Calculated properties

Formula; Symmetry; Case; Method; Remark; Result
In-Ga-Zn oxide (amorphous, 3:1:1 metal atomic ratio); -; "O atom (bonded to 4 In; 3.29 Å from the defect) at an O vacancy (charge 0; the missing O was bonded to 2 In and 1 Zn; nearest metals In at 1.3 Å, In at 2.2 Å, Zn at 2.8 Å, Ga at 3.2 Å and In at 3.5 Å)"; r²SCAN; "not checked against measurements; a learned potential made the glass; includes a lasting rearrangement of the glass; with the core hole its sign may differ"; "O 1s XPS binding energy shift (initial-state approximation) referenced to the mean of all O sites in the defect-free film 0.13 eV; initial-state O 1s core-level shift (CLS) from the same atom's binding energy in the pristine structure -0.01 eV"
the gas-phase dissociative electron attachment e⁻ + AlCl2(NC4H8) → AlCl2 + NC4H8⁻; -; ligand: pyrrolidino; B2GP-PLYP-D3(BJ)//ωB97X-D3(BJ); not checked against measurements; thermodynamic energy threshold E_thr at 0 K 3.45 eV
InGaZnO4 (indium gallium zinc oxide); P2/m; nitrogen interstitial defect, Ga and Zn ordered in rows, charge +2, spin 1/2, about Cs symmetry, nucleus: Ga with 5 O at 1.83 to 2.09 Å, 2.47 Å from the atom with the most spin; DD-PBE0 on HSE06 geometries; the sign means little, as η is near 1; ⁶⁹Ga quadrupolar coupling constant CQ -36.2 MHz
wurtzite ZnO; P63mc; vacancy of Zn, charge +1, spin 3/2, about C3v symmetry, nucleus: Zn with 4 O at 1.96 to 1.98 Å, 4.84 Å from the atom with the most spin, mean of 6 alike; PBEsol on HSE06 geometries; -; spin density integrated over the atom's Voronoi cell 0.005 electrons
In-Ga-Zn oxide (amorphous, 4:2:3 metal atomic ratio); -; "O atom (bonded to 1 In, 1 Ga and 1 Zn; 2.06 Å from the defect) at interstitial H (charge +1; as a hydroxyl; nearest metals Zn at 2.3 Å, Zn at 2.4 Å, Zn at 2.4 Å, In at 2.5 Å and Ga at 3.0 Å)"; LAK on r²SCAN geometries; "such values missed their lab check; a learned potential made the glass"; ¹⁷O C_Q 4.24 MHz
clean TiN(100) surface; -; "reaction BuCN → C5H8N* + H* (by C-H scission, on the surface's metal atoms; BuCN = pentanenitrile), simulation cell cross-section 1.16 nm²"; RPBE//r²SCAN+rVV10; not checked against measurements; reaction energy from the separated reactants to the adsorbed products 0.75 eV
amorphous SiO2 surface with 4.1 OH nm⁻²; -; etch step (*O)3Si(OH) + HF(g) + H2O(g) → (*O)2SiF(OH) + *OH + H2O(g) (HF breaking the Si-O back bond, with H2O as the proton's relay), site with one Si atom initially bonded to four O atoms (1.59, 1.61, 1.64, 1.65 Å), 1.45 nm² surface cell; transition-state theory on rev-vdW-DF2//r²SCAN+rVV10; "r2SCAN+rVV10 missed its lab check on barriers; one patch of a glass that a learned potential made; one site of one small amorphous model; the surface is metastable, as it has a lower form"; "lg(k/s⁻¹) at 25 °C, reactant already adsorbed -6.2; lg(k/s⁻¹) at 250 °C, reactant already adsorbed 1.2; lg(k/s⁻¹) at 600 °C, reactant already adsorbed 5.1"
adsorbed Mo monomer at a type-B step (triangular microfacet) on Ir(111); -; -; transition-state theory on PBEsol with r²SCAN+rVV10's prefactor; the same calculation in r2SCAN+rVV10 missed its lab check on barriers; "intralayer hop rate per path on the terrace, 25 °C 500 s⁻¹; intralayer hop rate per path on the terrace, 100 °C 48000 s⁻¹; intralayer hop rate per path on the terrace, 250 °C 8.8e+06 s⁻¹; intralayer hop rate per path on the terrace, 400 °C 1.6e+08 s⁻¹"
the reaction Al(CH3)3* + TiI4* → Al(CH3)3I* + TiI3* on Al-terminated Al3Ti(110); -; -; harmonic transition-state theory on r²SCAN+rVV10//rev-vdW-DF2; "the same calculation in rev-vdW-DF2 missed its lab check on barriers; may include the slab's own magnetism; close to its periodic image, so may depend on the cell's size; the path may rise further; a much lower path may exist; only an estimate, as no saddle converged"; "log10 of the forward rate constant in s⁻¹ at 200 °C, per site at unit coverages -7.5; log10 of the forward rate constant in s⁻¹ at 300 °C, per site at unit coverages -4.0; log10 of the forward rate constant in s⁻¹ at 400 °C, per site at unit coverages -1.5"
Se_i (within the layer) in free-standing monolayer MoSSe (Janus 2H); -; -; r²SCAN+rVV10; "the same atoms are lower as another defect; not checked against measurements"; E_f(q = 0), referenced to bulk Se 6.22 eV
an isolated pair of neutral Cl and Sn atoms; -; lowest electronic state found, head-on collision, by centre-of-mass energy; scalar-relativistic MP2; not checked against measurements; "classical turning point at 1 eV 1.793 Å; classical turning point at 3 eV 1.726 Å; classical turning point at 10 eV 1.578 Å; classical turning point at 30 eV 1.367 Å; classical turning point at 100 eV 1.076 Å; classical turning point at 300 eV 0.819 Å"
GaN (0001) growth surface, 2×2, with N adatoms and H surface coverage; -; "reaction In(CH3)3(g) + H* → In(CH3)2* + CH4(g) (exchange with a surface group; the molecule's C atom bonds to the surface group's H atom, and the rest of the molecule stays on the surface) at a surface N adatom, periodic surface cell, 1.05 nm²"; HSE06-D3(BJ)//r²SCAN+rVV10; not checked against measurements; "surface reaction barrier from the adsorbed reactant, E_act 1.45 eV; transition-state energy relative to the separated reactants 0.36 eV; reverse barrier from the adsorbed products 1.57 eV; energetic span δE, max(Ej − Ei) with state j after state i, desorption included 1.45 eV"